At the rigid-ion Morse (force field) level, SnZr2Ba3O9 (Cmmm, orthorhombic) shows a mean atomic volume of 14.5 Å³/atom.

At the LAK level, a chlorine-for-sulfur substitution (next to 3 Zr) in WZrS2Se2 (P3m1, trigonal) (12.5% Cl) (remark: doubtful) shows an average DOS within approximately ±0.4 eV of the Fermi level of 0.270 states/eV per atom.

At the DFT (r2SCAN) level, a nitrogen-for-carbon substitution (site 1 of 5) in MoSi4C5 (R3m, rhombohedral) (20% N) (remark: doubtful: the average over energy may be far from the value at the Fermi level itself, and can even change the other way) shows an average DOS within approximately ±0.4 eV of the Fermi level of 0.178 states/eV per atom.

According to DFT (r2SCAN), the (010) surface of CrTi2Zr2N5 (Immm, orthorhombic) (4.4 Å film) has a vacuum work function of 2.61 eV.

According to AM05, the (110) surface of NaCl-type barium oxide (5.9 Å film) has an electron affinity (EA) of 0.72 eV. Experiment gives BaO (Fm-3m) an electron affinity of 1.3 eV.

At the DFT (PBEsol) level, the (11-20) surface of IrRu (P-6m2, hexagonal) (9.5 Å film) shows a mean nearest-neighbour distance of 2.584 angstrom, a film thickness t from the outermost nuclear positions of 7.872 angstrom and a minimum atomic pair distance r_min of 2.560 angstrom.

According to DFT (PBE), the (010) surface of Sn3PbO8 (Cmmm, orthorhombic) (3.5 Å film) has a mean nearest-neighbour distance of 2.054 angstrom, a film thickness t from the outermost nuclear positions of 2.613 angstrom and a minimum atomic pair distance r_min of 1.992 angstrom.

At the DFT (PBEsol) level, a neutral missing copper atom in Cu2NF (P-4m2, tetragonal) (32-atom cell) shows a mean radial shift ⟨Δr⟩ of the defect's first neighbours (negative if inward) of 0.022 angstrom and a max. displacement of host atoms of 0.267 angstrom.

At the HSE06@PBE level, neutral antisite germanium on the silicon sublattice (site 5 of 12) in ordered Sn0.0625Ge0.1875Si0.75 (P1, triclinic) (32-atom cell) shows a theoretical maximum bandgap in the neighbourhood of the Fermi energy of 0.850 eV and a theoretical energy gap between occupied and unoccupied states of 0.850 eV.

According to DFT (PBEsol), the (010) surface of hafnium digermanide (Cmcm, orthorhombic) (7.4 Å film) has a theoretical VBM–CBM gap of 0.00 eV. In the lab, bulk HfGe2 (Cmcm) shows a band gap of 0 eV (a metal, no gap).

According to rev-vdW-DF2, a two-dimensional crystal of CrTiCl6 (C2, monoclinic) (2 layers) has an electron affinity (EA) of 5.33 eV.

According to PBE+D3(BJ), a two-dimensional crystal of Mo2WS6 (Cm, monoclinic) (2 layers) (remark: doubtful) has an electron affinity (EA) of 4.11 eV.